stannite Cu2CdGeSe4 (I-42m, no. 121) by DFT-r2SCAN -> average linear thermal expansion coefficient at 100 K 5.5 10⁻⁶/K, average linear thermal expansion coefficient at 200 K 8.8 10⁻⁶/K, average linear thermal expansion coefficient at room temperature 9.6 10⁻⁶/K, average linear thermal expansion coefficient at 400 K 9.9 10⁻⁶/K, average linear thermal expansion coefficient at 500 K 10.1 10⁻⁶/K, average linear thermal expansion coefficient at 700 K 10.2 10⁻⁶/K
B4 MgSe by r2SCAN+rVV10 -> average linear thermal expansion coefficient at 100 K 0.6 10⁻⁶/K, average linear thermal expansion coefficient at 200 K 4.2 10⁻⁶/K, average linear thermal expansion coefficient at room temperature 5.3 10⁻⁶/K, average linear thermal expansion coefficient at 400 K 5.8 10⁻⁶/K, average linear thermal expansion coefficient at 500 K 6.1 10⁻⁶/K, average linear thermal expansion coefficient at 700 K 6.3 10⁻⁶/K
ScAl7N8 (Cm, no. 8) by DFT-r2SCAN -> average linear thermal expansion coefficient at 1300 K 5.9 10⁻⁶/K
Ti4Cu2O (Fd-3m) by DFT-r2SCAN -> average linear thermal expansion coefficient at 1000 K 9.9 10⁻⁶/K, average linear thermal expansion coefficient at 1300 K 10.0 10⁻⁶/K
clinopyroxene ZnSiO3 (C2/c) by DFT-r2SCAN -> average linear thermal expansion coefficient at 100 K 8.4 10⁻⁶/K, average linear thermal expansion coefficient at 200 K 11.2 10⁻⁶/K, average linear thermal expansion coefficient at room temperature 12.3 10⁻⁶/K, average linear thermal expansion coefficient at 400 K 12.9 10⁻⁶/K, average linear thermal expansion coefficient at 500 K 13.3 10⁻⁶/K, average linear thermal expansion coefficient at 700 K 13.7 10⁻⁶/K
Y2CoMnO6 (P21/c, no. 14) by r2SCAN+U -> average linear thermal expansion coefficient at 1000 K 9.9 10⁻⁶/K, average linear thermal expansion coefficient at 1300 K 10.0 10⁻⁶/K
WMo3 (Fm-3m, no. 225) by DFT-r2SCAN -> average linear thermal expansion coefficient at 1000 K 5.2 10⁻⁶/K, average linear thermal expansion coefficient at 1300 K 5.2 10⁻⁶/K
α-quartz SiO2 (P3221, no. 154) by DFT-r2SCAN -> average linear thermal expansion coefficient at 1000 K 10.7 10⁻⁶/K, average linear thermal expansion coefficient at 1300 K 10.9 10⁻⁶/K
Ti7SiN8 (Fm-3m, no. 225) by DFT-r2SCAN -> average linear thermal expansion coefficient at 100 K 2.9 10⁻⁶/K, average linear thermal expansion coefficient at 200 K 6.5 10⁻⁶/K, average linear thermal expansion coefficient at room temperature 8.4 10⁻⁶/K, average linear thermal expansion coefficient at 400 K 9.4 10⁻⁶/K, average linear thermal expansion coefficient at 500 K 10.0 10⁻⁶/K, average linear thermal expansion coefficient at 700 K 10.6 10⁻⁶/K
alpha-CaF2 by DFT-r2SCAN -> average linear thermal expansion coefficient at 100 K 8.4 10⁻⁶/K, average linear thermal expansion coefficient at 200 K 15.9 10⁻⁶/K, average linear thermal expansion coefficient at room temperature 18.4 10⁻⁶/K, average linear thermal expansion coefficient at 400 K 19.4 10⁻⁶/K, average linear thermal expansion coefficient at 500 K 19.9 10⁻⁶/K, average linear thermal expansion coefficient at 700 K 20.0 10⁻⁶/K [expt.: linear thermal expansion coefficient = 19.5 10⁻⁶/K (293 K)]
ZrGe2 (Cmcm, no. 63) by DFT-r2SCAN -> average linear thermal expansion coefficient at 100 K 6.6 10⁻⁶/K, average linear thermal expansion coefficient at 200 K 9.4 10⁻⁶/K, average linear thermal expansion coefficient at room temperature 10.1 10⁻⁶/K, average linear thermal expansion coefficient at 400 K 10.4 10⁻⁶/K, average linear thermal expansion coefficient at 500 K 10.5 10⁻⁶/K, average linear thermal expansion coefficient at 700 K 10.7 10⁻⁶/K
Cu2In2O5 (Pna21) by DFT-r2SCAN -> average linear thermal expansion coefficient at 100 K 1.5 10⁻⁶/K, average linear thermal expansion coefficient at 200 K 4.3 10⁻⁶/K, average linear thermal expansion coefficient at room temperature 5.8 10⁻⁶/K, average linear thermal expansion coefficient at 400 K 6.6 10⁻⁶/K, average linear thermal expansion coefficient at 500 K 7.0 10⁻⁶/K, average linear thermal expansion coefficient at 700 K 7.3 10⁻⁶/K
monoclinic Dy2O3 (C2/m, no. 12) by DFT-r2SCAN -> average linear thermal expansion coefficient at 1000 K 9.4 10⁻⁶/K, average linear thermal expansion coefficient at 1300 K 9.4 10⁻⁶/K
MgZnS2 (P-4m2, no. 115) by DFT-r2SCAN -> average linear thermal expansion coefficient at 1000 K 7.6 10⁻⁶/K, average linear thermal expansion coefficient at 1300 K 7.7 10⁻⁶/K
YPtP (P-6m2, no. 187) by DFT-r2SCAN -> average linear thermal expansion coefficient at 1000 K 9.8 10⁻⁶/K, average linear thermal expansion coefficient at 1300 K 9.9 10⁻⁶/K
InAl3Sb4 (P-43m) by r2SCAN+rVV10 -> average linear thermal expansion coefficient at 1000 K 5.4 10⁻⁶/K, average linear thermal expansion coefficient at 1300 K 5.5 10⁻⁶/K